{"formula": "Au", "sg": "Fm-3m", "case": "(111) surface, 7.1 Å film", "xc": "WC", "remark": "doubtful", "density of states within about 0.2 eV of the Fermi level [states/eV per atom]": 0.314}